Simulation summary

rev-vdW-DF2 gives the band of the C-H stretch of CH2 bonded to two C (mixed with the symmetric C-H stretch of CH2 bonded to two C; one mode per cell) at the reacting site after the step O-H* + Ir(MeCp)(chd) → O-Ir(chd)* + MeCpH (chd = 1,3-cyclohexadiene) on α-cristobalite SiO₂(101) surface with 4.9 single silanol groups per nm² (1.6 nm² surface cell) (remark: not checked against measurements; the product may have lower forms) an absolute IR intensity A per cell (E-field perpendicular to the surface) of 4.2 km/mol. r2SCAN+rVV10 gives the band of the rock of CH2 bonded to C and Si (mixed with the rock of CH2 bonded to two C; the lower in wavenumber of 2 such; one mode per cell) at the reacting site after the step O-H* + Si(nPr)Cl3 → O-Si(nPr)Cl2* + HCl on hydroxylated monoclinic HfO2(-111), with 2.3 terminal OH and 2.3 bridging OH per nm² (1.3 nm² cell) (remark: not checked against measurements; the product may have lower forms) an absolute IR intensity A per cell (E-field perpendicular to the surface) of 18 km/mol. DFT (PBEsol) predicts that the band of the symmetric N-H stretch of NH2 bonded to Si (2 modes per cell) at the reacting site before the step N-H* + Hf(NEtMe)4 → N-Hf(NEtMe)3* + HNEtMe on dimerized Si(100)-(2×1) slab with one Si–NH₂ and one Si–H bond per dimer (all Si–NH₂ on the same side of the row) (1.2 nm² surface cell) (remark: not checked against measurements) has an absolute IR intensity A per cell (E-field perpendicular to the surface) of 7.4 km/mol. r2SCAN+rVV10 predicts that the band of the Hf-N stretch of N bonded to two C and Hf (mixed with the rock of CH3 bonded to C; the higher in wavenumber of 2 such; one mode per cell) at the reacting site after the step Ge-H* + Hf(NEtMe)4 → Ge-Hf(NEtMe)3* + HNEtMe on Ge(100)-(2×1)-H phase with all dimers doubly occupied as H–Ge–Ge–H (1.3 nm² surface cell) (remark: not checked against measurements; the product may have lower forms) has an absolute IR intensity A per cell (E-field perpendicular to the surface) of 8.9 km/mol. DFT (PBEsol) predicts that the band of the antisymmetric N-H stretch of weakly hydrogen-bonded NH2 bonded to Hf and Si (one mode per cell) at the reacting site after the step N-H* + HfCl4 → N-HfCl3* + HCl on β-Si3N4(0001) with 6.0 NH2 and 6.0 NH per nm² (1.5 nm² cell) (remark: not checked against measurements; the product may have lower forms; rough, from few k-points) has an infrared band strength per cell, summed over the two in-plane axes of 140 km/mol. DFT (PBEsol) gives the band of the Si-O stretch of O bonded to Ga and Si (one mode per cell) at the reacting site after the step O-H* + Si2Cl6 → O-Si(SiCl3)Cl2* + HCl (SiCl3 = trichlorosilyl) on amorphous InGaZnO₄ with 6.9 OH/nm² (1.2 nm² surface cell) (remark: not checked against measurements; one small patch, and a learned potential made the glass; the product may have lower forms; rough, from few k-points) an infrared band strength per cell, summed over the two in-plane axes of 460 km/mol. rev-vdW-DF2 gives the band of the antisymmetric W-C stretch of C bonded to O and W (one mode per cell) at the reacting site after the step W(CO)6 → W(CO)5* + CO* on bare Mo(110) (1.1 nm² cell) (remark: not checked against measurements; the product may have lower forms) an absolute IR intensity A per cell (E-field perpendicular to the surface) of 0.3 km/mol. DFT (PBEsol) predicts that the band of the antisymmetric Si-C stretch of CH3 bonded to Si (mixed with the Al-O stretch of OH bonded to two Al; 2 modes per cell) at the reacting site before the step O-SiMe3* + Al2Me6 → O-Al2Me5* + SiMe4 (earlier: SiMe3(NMe2) binds at O-H and loses NMe2 as HNMe2) on hydroxylated α-Al₂O₃(0001) surface with 15.3 bridging OH groups per nm² (1.4 nm² surface cell) (remark: not checked against measurements) has an absolute IR intensity A per cell (E-field perpendicular to the surface) of 31 km/mol. r2SCAN+rVV10 gives the band of the symmetric Pt-C stretch of CH3 bonded to Pt (one mode per cell) at the reacting site after the step Pt(MeCp)Me3 → C9H15Pt* + H* (Pt(MeCp)Me3 dissociates at a C-H bond of the ring's methyl) on Ru(0001), with a quarter layer of O in hcp hollows (2×2) (1.0 nm² cell) (remark: not checked against measurements; the product may have lower forms) an absolute IR intensity A per cell (E-field perpendicular to the surface) of 9.1 km/mol. r2SCAN+rVV10 gives the band of the antisymmetric Mo-C stretch of C bonded to Mo and O (3 modes per cell) at the reacting site after the step Mo(CO)6 → Mo(CO)5* + CO* on bare copper (111) substrate (0.9 nm² surface cell) (remark: not checked against measurements; the product may have lower forms) an absolute IR intensity A per cell (E-field perpendicular to the surface) of 0.0 km/mol. rev-vdW-DF2 predicts that the band of the bend of CH bonded to two C and Co (mixed with the skeletal bend at CH bonded to two C and Co; the 6th highest in wavenumber of 6 such; 5 modes per cell) at the reacting site after the step CoCp(CO)2 → Co(C5H5)(CO)* + CO* on bare rhodium (111) substrate (1.0 nm² surface cell) (remark: not checked against measurements; the product may have lower forms) has an absolute IR intensity A per cell (E-field perpendicular to the surface) of 29 km/mol. rev-vdW-DF2 predicts that the band of the antisymmetric N-C stretch of CH3 bonded to N (mixed with the rock of CH3 bonded to N; the 3rd highest in wavenumber of 3 such; 3 modes per cell) at the reacting site after the step Ti(NMe2)4 → Ti(NMe2)3* + NMe2* on bare iridium (111) substrate (1.0 nm² surface cell) (remark: not checked against measurements; the product may have lower forms) has an absolute IR intensity A per cell (E-field perpendicular to the surface) of 0.2 km/mol. DFT (PBEsol) gives the band of the torsion of CH3 bonded to N (mixed with the skeletal bend at Hf bonded to three N and two O; 3 modes per cell) at the reacting site after the step O-H* + Hf(NMe2)4 → O-Hf(NMe2)3* + HNMe2 on saturated AlN(101̄0) with one Al–OH bond per topmost Al and one N–H bond per topmost N (0.9 nm² surface cell) (remark: not checked against measurements; the product may have lower forms; less sure, as it couples to atoms that were held; rough, from few k-points) an infrared band strength per cell, summed over the two in-plane axes of 85 km/mol. DFT (PBEsol) gives the band of the torsion of CH3 bonded to N (mixed with the skeletal bend at Ga bonded to four N; motion of the slab's own bonds; one mode per cell) at the reacting site after the step SiMe3(NMe2) → SiMe3* + NMe2* on GaN(101̄0), clean surface (1.0 nm² surface cell) (remark: not checked against measurements; the product may have lower forms; less sure, as it couples to atoms that were held) an absolute IR intensity A per cell (E-field perpendicular to the surface) of 1.0 km/mol. DFT (PBEsol) predicts that the band of the bend of OH bonded to three La (mixed with the bend of OH bonded to two La; the 3rd highest in wavenumber of 3 such; 5 modes per cell) at the reacting site before the step O-H* + MoO2Cl2 → O-MoO2Cl* + HCl on hydroxylated h-La₂O₃(0001) (10.0 OH nm⁻²) (1.2 nm² surface cell) (remark: not checked against measurements; one of several forms of this termination; less sure, as it couples to atoms that were held; rough, from few k-points) has an infrared band strength per cell, summed over the two in-plane axes of 780 km/mol.